DFT results

1. titanium nitride (space group Fm-3m), F interstitial migration, at the highest saddle for diffusion in three dimensions, F next to 4 Ti and 2 N, host N displaced off the lattice sites: r2SCAN d_min(F-Ti) 1.87 Å, d_min(F-N) 1.95 Å, off-centre distance of fluorine from the closest ideal nitrogen site (vacated) 1.17 Å, jump length λ of the fluorine atom 2.12 Å